Computed values

Within BLYP+D3(BJ), hexagonal Li3Sb (#194) is found to have a m_e* of 0.28 m_e.
Within PBE, ScAlN2 (P-4m2) (on the lattice of GaAlN2) is found to have a m_e* of 0.57 m_e.
BPS4 (I-4) was studied in PBEsol, where its m_e* equals 2.06 m_e.
Within WC, KO2Y (#166) is found to have a m_e* of 0.69 m_e.
AlN3Sc2 (#139) was studied in optB88-vdW, where its m_e* equals 0.22 m_e.
Cu3InO6Y2 (#12) was studied in PBEsol+U, where its m_e* equals 0.67 m_e.
When CSi (zincblende, F-43m) at ambient pressure is measured, the electron mass is 0.31 m_e. 3C-CSi (at 9 GPa) was studied in GFN1-xTB (tight binding), where its m_e* equals 0.42 m_e.
Mg3STe2 (#119) was studied in PBEsol, where its m_e* equals 0.21 m_e.